Calculated properties

Task: estimate the r2SCAN result for vacancy-compensated Ge-doped Al0.75Sc0.25N in the layered hexagonal phase, kept flat, with 12.5% Ge and 4.17% vacancies per cation site (fully relaxed Al28Sc12Ge6N48 supercell, one special quasi-random structure) (remark: not checked against measurements).
Answer: a lattice parameter 3.404 angstrom and lattice constant c 4.306 angstrom